Mg/1T-ZrS2 monolayer with one upper-face S monovacancy (one Mg atom, no substrate) by RPBE on r2SCAN+rVV10 geometries (remark: the same calculation in r2SCAN+rVV10 missed its lab check) → transition-state energy for penetration relative to the free atom 0.94 eV, transition-state energy for passing through the sheet, relative to an adatom on the pristine sheet 2.40 eV